According to optB86b-vdW, a bilayer of WSiGeN4 (N-Si-N-W-N-Ge-N from the bottom) in AbBcBbA AcCbCcA stacking (stacking order: bottom → top, anions: uppercase) (remark: not checked against measurements) has a ΔE vs. AbBcBbA BaAcAaB stacking of 81.32 meV per unit cell, a spacing of the atomic planes bounding the van der Waals gap of 3.433 Å and a potential step (top vacuum minus bottom vacuum) of -987.7 mV. At the ωB97M-V with measured sublimation enthalpies and rev-vdW-DF2's formation energy of the solid level, the reaction Ni(Me-amd)2(g) + Si2H6(g) → NiSi2(s) + 2 CH3NC(CH3)NCH2(g) + 4 H2(g) (Me-amd: N,N'-dimethylacetamidinate) (remark: this method missed its lab check) shows an enthalpy of reaction at 298 K of -0.18 eV. At the LAK ΔSCF on r2SCAN geometries level, a Ga atom (neighbours O at 1.82, 1.87, 1.95, 2.12 and 2.19 Å; nearest metal In at 3.06 Å) in amorphous In-Ga oxide (In:Ga = 2:1) (defect-free, quenched sample 3) (remark: not checked against measurements; a learned potential made the glass) shows a core-electron binding energy shift ΔCEBE of Ga 2p from the Ga mean in the defect-free film of -0.04 eV. According to ωB97M-V/SMD//B3LYP-D4, the aqueous cleavage of the Si-N bond of Si(NHSiH3)2(NH2)-NH2 (a cluster model of silicon nitride) by HO2⁻ (keeping its O-O bond) (3 further explicit waters, etchant at 1 mol/L, associative path) (remark: this method missed its lab check) has a free energy of the product complex with respect to the isolated reactants at 25 °C of -41.1 kJ mol⁻¹. According to ωB97M-V/SMD//B3LYP-D4, H3O⁺-driven hydrolytic Si–O bond breaking in aqueous solution for Si(CF3)(OH)2–OSiH3, a cluster model of a low-k film or silane monolayer (explicit solvation by 3 further H2O, 1 mol dm⁻³ etchant, by an associative mechanism) (remark: this method missed its lab check; probably too high, as the hydronium must stay beside the bond) has a relative Gibbs energy of the pre-reactive complex (25 °C, separated reactants as zero) of 34.4 kJ mol⁻¹, a ΔG of TS1 for Si-O bond formation at 25 °C with respect to the separate reactants of 57.5 kJ mol⁻¹, a relative free energy ΔG of the adduct IM1 at 25 °C (separated reactants taken as zero) of 52.7 kJ mol⁻¹, a ΔG(separated reactants → TS2) at 25 °C (H transfer) of 75.1 kJ mol⁻¹, a free energy of intermediate 2 (an adduct) with respect to the isolated reactants at 25 °C of 74.3 kJ mol⁻¹ and a G(TS3, Si-O breaking + H transfer) − G(separated reactants) at 25 °C of 82.5 kJ mol⁻¹. According to HSE, interstitial O near the interface of Al2O3 on Al0.25Ga0.75N(0001) (4.8 Å into the Al0.25Ga0.75N from interface 1, the Ga face, (0001), of Al0.25Ga0.75N against Al2O3, bonded to 2 Al + 2 Ga at charge +2, bonded to 3 Al at charge -2) (remark: one site in one model; includes a wider rearrangement of the stack; the defect moves or rebonds away from this site; this method missed its lab check; includes rebonding) has a ΔQ between the relaxed geometries of charge states 0 and -2 of 7.9 amu^½ Å. According to r2SCAN+rVV10, the ligand transfer O* + POCl3 → O-POCl2* + Cl*, which hands Cl to a top Zn atom (originally bonded to 3 O) on pristine wurtzite ZnO(10-10) (surface unit cell of 1.34 nm²) has a zero-point energy correction to the activation barrier, relative to the adsorbed state of -0.01 eV, a ZPE correction to ETS (referenced to separated reactants) of 0.01 eV, a zero-point energy change upon adsorption prior to reaction of 0.02 eV and a change in zero-point energy from the separated reactants to the product of 0.04 eV. According to binary-encounter-Bethe (BEB) theory on G0W0 levels//ωB97X-D3(BJ), gaseous IrO2F2 (name: difluorodioxoiridium) (remark: not checked against measurements) has a total ionisation cross section σ_ion for 100 eV electrons of 10.0 Å², a total ionisation cross section σ_ion for 200 eV electrons of 8.99 Å², a total ionisation cross section σ_ion for 500 eV electrons of 5.83 Å² and a total ionisation cross section σ_ion for 1000 eV electrons of 3.69 Å². According to RPBE//r2SCAN+rVV10, the reaction N(surface) + 3 HBr(g) → 3 Br(surface) + NH3(g) on initially bare β-Si3N4(10-10), after replacing 1.5 N per nm² by 3 Br each (1.32 nm² cell) (remark: not checked against measurements; a rebuilt layer, which a real surface needn't reach) has an average reaction energy from zero to this coverage of -4.73 eV and a coverage-averaged reaction energy, 0.8 nm⁻² → this coverage of -2.55 eV. At the r2SCAN molecular dynamics level, one impact of a neutral 50 eV Ar atom on H-Si(100)(2×1) with one Si-H bond on each dimer atom (θ = 75°, impact parameters 1.61 Å to H at 1.4 Å above the top and 0.75 Å to H at 1.4 Å above the top, T = 0 K, depth z positive into the slab from the highest host atom, z < 0 above it) (remark: one trajectory, not a mean) shows a rise in potential energy 175.3 fs into the simulation of 8.80 eV, a rise in potential energy 216 fs into the simulation of 7.08 eV and a rise in potential energy 337.3 fs into the simulation of 7.71 eV. At the rev-vdW-DF2//r2SCAN+rVV10 level, the reaction OH* + MeOH → OMe* + H2O (surface group's replacement) on hydroxylated β-Ga2O3 substrate, (010) face, OH site density 5.8 nm^-2 (terminal) and 5.8 nm^-2 (bridging) (surface cell area 1.37 nm²) (remark: not checked against measurements; the barrier may be largely the molecule's release from another site) shows an activation barrier from the adsorbed state of 0.63 eV, an ETS relative to separated reactants of -0.19 eV, a ΔE‡_rev (adsorbed products) of 0.38 eV and an overall kinetic barrier for reaction and desorption (largest cumulative climb between any state and a later one) of 0.82 eV. According to RPBE//r2SCAN+rVV10, the reaction Ni* + Cl* + H2(g) → NiH* + HCl(g) at the added Ni atom (originally bonded to 4 Cl) on NiCl2(10-14) plus one NiCl2 unit (surface unit cell of 1.44 nm²) (remark: not checked against measurements; another spin state is close in energy; its electronic state is in doubt) has a reaction energy ΔE for taking up the ligand of 0.16 eV. According to r²SCAN, a Zn atom (bonded to 4 O; 2.63 Å from the defect) at interstitial H (charge -1; as H on metal; nearest metals Zn at 1.7 Å, Zn at 1.7 Å, Zn at 2.6 Å, Zn at 2.7 Å and Zn at 2.9 Å) in amorphous In-Zn oxide (In:Zn = 1:2) (remark: not checked against measurements; a learned potential made the glass; usually not the lowest form at this charge; includes a lasting rearrangement of the glass; without the cell's charged background, about 0.2 eV higher per unit of positive charge; with the core hole its sign may differ) has an initial-state Zn 1s core-level shift (CLS) from the mean Zn binding energy in the defect-free film of -0.31 eV and an initial-state ΔBE(Zn 1s) vs. the same atom without the defect of -0.39 eV. According to rev-vdW-DF2, an ordered monolayer of the alkyne C20H38 (R-C≡CH → RCC* + ½ H2, R = octadecyl) on bare Ir(111) (3.93 molecules per nm², 1 per cell) (remark: this kind of calculation missed its lab check) has a z_max(molecules) − z_max(uncoated surface), excluding H atoms of 17.8 Å. At the r²SCAN level, an O atom (bonded to 1 In, 1 Ga and 1 Zn; 3.62 Å from the defect) at interstitial H (charge +1; as a hydroxyl; nearest metals Zn at 2.3 Å, Zn at 2.4 Å, Zn at 2.5 Å, Ga at 2.6 Å and In at 2.9 Å) in amorphous InGaZnO4 (cooled at 3 K/ps) (remark: not checked against measurements; a learned potential made the glass; includes a lasting rearrangement of the glass; without the cell's charged background, about 0.2 eV higher per unit of positive charge; with the core hole its sign may differ) shows an initial-state O 1s core-level shift (CLS) from the mean O binding energy in the defect-free film of 0.03 eV and an initial-state ΔBE(O 1s) vs. the same atom without the defect of -0.02 eV. At the harmonic transition-state theory on rev-vdW-DF2 level, the reaction RuCl2(CO)3* → RuCl2(CO)2* + CO* on Ru(0001) precovered with 3.9 CH3 per nm² (1.02 nm² cell) (remark: this method missed its lab check on clean surfaces' barriers; may be too fast, as any rise to the separated fragments isn't counted) shows a log₁₀ of the reaction probability per gas-surface collision at 300 °C, without blocking by the layer of 0.0.